Calculated properties

r2SCAN gives C1 N1 Nb1 W1 (Pmma) (-1.5% biaxial strain in the (001) plane) a lattice constant a of 5.464 Å, a cell parameter along the b axis of 2.916 Å, a length of lattice vector c of 5.171 Å, a mass density of 12.20 g/cm3, an avg. NN distance r_NN of 2.158 Å and a shortest W–neighbor distance in the first coordination shell of 2.146 Å.
PBEsol gives Ni4SiGe3 (Pm) (-1.5% biaxial strain in the (010) plane) a lattice constant a of 5.200 Å, a cell parameter along the b axis of 3.474 Å, a length of lattice vector c of 5.609 Å, a mass density of 7.878 g/cm3, an avg. NN distance r_NN of 2.302 Å and a shortest Si–neighbor distance in the first coordination shell of 2.254 Å.
Stillinger-Weber (force field) gives S2 Se1 Zn3 (P3m1) (+2% biaxial strain in the (0001) plane) an elastic strain energy of 6.748 meV/atom and an average in-plane normal stress (+ tensile, − compressive) of 2.611 GPa.
PBE+U gives Cu7 In1 O4 (P2/m) (-1.5% biaxial strain in the (100) plane) (remark: doubtful) a hole effective mass (harmonic mean over directions) of 0.877 m0.
PBEsol predicts that Ag1 Al1 Ni2 (F-43m) has a volume per atom of 13 Å3/atom.
PBE predicts that K1 La1 O6 Sn2 (P4/mmm) (at 10 GPa) has a volume per atom of 13 Å3/atom.
PBEsol predicts that S4 Sn1 Ta1 (Cmmm) (at 3 GPa) has an electronic DOS in a window of about ±0.2 eV centered on the Fermi energy of 0.274 states/eV per atom.
PBEsol+D3 gives In1 Sb1 Se3 (R3m) a formation energy of -0.4 eV/atom.